Computed values

With r2SCAN meta-GGA, we obtain for tetragonal Al₃GaLa [I4mm] a wavelength (dip in reflectance) of 480 nm and a reflectance (dip in reflectance) of 55 %.